Computed values

crystal, case, theory, Hirshfeld charge on Sc [e], q_Hirshfeld(OH) [e], least positive Hirshfeld charge on one ethoxo ligand [e], most positive Hirshfeld charge on one ethoxo ligand [e], Hirshfeld atomic spin population of scandium, Hirshfeld Nα − Nβ for the hydroxo ligand
gaseous Sc(OH)(OEt)2⁺, "doublet, cation of: diethoxo(hydroxo)scandium", ωB97X-D3(BJ), 0.94, -0.20, -0.12, 0.38, 0.01, 0.01